First-principles data

crystal, case, functional, remark, intensity-weighted mean harmonic frequency [1/cm]
α-cristobalite SiO2(101) surface with 4.9 single silanol groups per nm², "band of the antisymmetric C-H stretch of CH3 bonded to N (the lower in wavenumber of 2 such; 7 modes per cell) at the reacting site after the step O-H* + Mo(NMe2)4 → O-Mo(NMe2)3* + HNMe2, A_cell = 1.6 nm²", DFT (PBEsol), such values missed their lab check in r2SCAN+rVV10; the product may have lower forms, 2951